interstitial oxygen near the interfaces of a ZrO2/SiO2 bilayer dielectric on Si(001), 2.3 Å into the amorphous SiO2 from interface 3, the second interface of SiO2 with ZrO2, bonded to 1 O + 1 Si at charge 0
functional: r2SCAN meta-GGA
remark: one site in one model; shallow levels aren't counted
equilibrium charge state for any Fermi level position in the Si gap: 0.00 e

O interstitial near the Si(001) interface with SiO2, 2.8 Å into the Si from interface 1, bonded to 2 Si at charge 0
functional: HSE06 hybrid DFT
remark: one site in one model; shallow levels aren't counted
equilibrium charge state for any Fermi level position in the Si gap: 0.00 e

an N dangling bond (backed by two Si) with O in place of the N near the interface of Si2N2O on Si(001), 0.4 Å into the amorphous Si2N2O from interface 1
functional: r2SCAN meta-GGA
remark: one site in one model; shallow levels aren't counted
equilibrium charge state for any Fermi level position in the Si gap: 0.00 e